[vdW-DF3-opt2] tetragonal CuRhTi (110) in I4mm, 11.1 Å thick film: electronic density of states near the Fermi level (within about 0.2 eV) = 0.771 states/eV per atom